Computed values

[a hydrogen-like model (on r2SCAN's band mass)] BiIn2O3F3 (space group P21/c), H_i defect (remark: a hydrogen-like estimate): donor ionisation energy EC − ED calculated with DD-RSH-CAM = 0.01 eV, min(ET − EV, EC − ET) for the deepest defect level in DD-RSH-CAM = 0.01 eV